{"formula": "Na4Pb", "sg": "I4/m", "xc": "r2SCAN", "interband ε_2 at 0.5 eV": 8.4, "interband ε_2 at 0.75 eV": 14, "interband ε_2 at 1 eV": 28, "interband ε_2 at 1.25 eV": 27, "interband ε_2 at 1.5 eV": 27, "interband ε_2 at 2 eV": 11}
{"formula": "Ba₂TcO₄", "sg": "I4/mmm", "xc": "HSE06", "calculated energy band gap [eV]": 2.91}
{"formula": "K3Na(SeO3)2", "sg": "P-3m1", "xc": "r2SCAN", "shear modulus of elasticity [GPa]": 16.2, "Young's modulus E [GPa]": 41.8, "Poisson ratio": 0.29, "crystallographic density D_x [g cm⁻³]": 3.12, "bulk modulus under hydrostatic loading [GPa]": 32.7, "A_U": 0.68}
{"formula": "ZnNi₄O₈", "sg": "R3̄m", "xc": "HSE06", "calculated min. direct gap [eV]": 1.48}
{"formula": "ZrIn₃", "sg": "Pm3̄m", "xc": "r2SCAN", "electronic density of states at the Fermi level N(E_F) [per eV per atom]": 0.49}
{"formula": "Ba6ON2F3", "sg": "C2/m", "xc": "r2SCAN", "ω_p [eV]": 2.64, "r.m.s. Fermi speed [×10⁵ m/s]": 5.37, "figure of merit ρ_0λ [×10⁻¹⁶ Ω m²]": 38.9, "lowest plasma frequency ω_p [eV]": 2.41, "maximum plasma frequency [eV]": 2.88, "electrical resistivity times electron mean free path (ρ·λ) for transport along the best axis [×10⁻¹⁶ Ω m²]": 32.7}
{"formula": "Pd₃Ge₂", "sg": "Cmcm", "xc": "r2SCAN", "hyperbolic bandwidth [eV]": 0.00, "absorptive part ε_2 of the interband dielectric function averaged from 800 to 2500 nm": 33}
{"formula": "K₂LiCaBr₅", "sg": "Cmc2₁", "xc": "r2SCAN+rVV10", "formation enthalpy [eV atom⁻¹]": -2.05}
{"formula": "ScPd₂Ag", "sg": "P4/mmm", "xc": "r2SCAN", "product of resistivity and electron mean free path along the least favourable axis [×10⁻¹⁶ Ω m²]": 48.2}
{"formula": "CaScAsO", "sg": "Pmma", "xc": "r2SCAN shifted to the HSE06 gap", "n_∞": 3.35, "electronic part of the relative permittivity (ε_el)": 11.2, "n at 589 nm": 2.87, "birefringence Δn at long wavelengths": 1.795, "birefringence Δn at 589 nm": 0.928, "direct-transition absorption onset at α = 1 × 10⁴ cm⁻¹ [eV]": 0.60}
{"formula": "Cs₂NaWCl₆", "sg": "Fm3̄m", "xc": "r2SCAN+U+rVV10", "modulus of the W atomic spin moment with SO coupling [Bohr magnetons]": 1.89}
{"formula": "Ba3Au2As4", "sg": "C2/m", "xc": "r2SCAN+rVV10", "volume-normalised absorption cross-section of a small spherical particle in water over 400–700 nm [μm²/μm³]": 14, "volume-normalised absorption cross-section of a small spherical particle in water over 700–1350 nm [μm²/μm³]": 6.3}
{"formula": "Tm₃Pt₂Ga₉", "sg": "Immm", "xc": "r2SCAN", "mean Bader effective charge Q_B of Tm [e]": 1.59, "mean Bader effective charge Q_B of Pt [e]": -1.47, "mean Bader effective charge Q_B of Ga [e]": -0.20}
{"formula": "ScNiIrSn", "sg": "F4̄3m", "xc": "r2SCAN", "mean Bader effective charge Q_B of Sc [e]": 1.57, "mean Bader effective charge Q_B of Ni [e]": -0.31, "mean Bader effective charge Q_B of Ir [e]": -1.66, "mean Bader effective charge Q_B of Sn [e]": 0.40}
{"formula": "Rb₃Bi(AsO₄)₂", "sg": "P3̄m1", "xc": "r2SCAN", "formation enthalpy [eV atom⁻¹]": -1.69}
{"formula": "Mg₂NiCl₆", "sg": "C2/m", "xc": "r2SCAN+U+rVV10", "hole mass along the b-axis [m0]": 0.77, "hole effective mass at 26° from [101] [m0]": 36}